Calculated properties

| Crystal | Method | net atomic charge of Sc in the first product by Hirshfeld partitioning [e] | Internuclear distance R(H–H) of the bond created in the second product [Å] | Order of the new H–H bond in the second reaction product from Mayer analysis |
|---|---|---|---|---|
| the gas-phase abstraction Sc(N(CH3)2)3 + H → Sc(CH3NCH2)(N(CH3)2)2 + H2 | ωB97X-D3(BJ) | 0.60 | 0.76 | 1.00 |